Simulation summary

orthorhombic BaSO₄ (barium sulfate) (Cmcm, #63) / r²SCAN+D4 / calculated electronic band gap 6.33 eV
monoclinic Hf1 Nb5 (C2/m, #12) / HSE12s+SOC / calculated electronic band gap 0.00 eV
VB (I41/amd) / HISS / calculated electronic band gap 0.00 eV [measured: VB (Cmcm): band gap = 0 eV (metallic, no gap)]
NbW (Imma) / HSE06 / calculated electronic band gap 0.00 eV